DFT results

[Boltzmann equation in r²SCAN] tetragonal Sc2GeS (I4_1/amd, #141), temperature: 300 (remark: without scattering by electrons; metallic, and in good metals electrons carry most of the heat; the lattice part leaves out scattering by electrons, so may be too high): r²SCAN-calculated mean κph at 300 K = 20.29 W/(m K), smallest eigenvalue of the κL tensor at 300 K (r2SCAN-BTE) = 16.71 W/(m K), r2SCAN Boltzmann-transport lattice thermal conductivity anisotropy (highest/lowest direction) at 300 K = 1.32
[HSEsol] monoclinic Er5Cs3P6S24 (Cc, #9) (remark: 4f levels left out): calculated Eg^dir = 3.30 eV, calculated Eg (with SOC) = 3.26 eV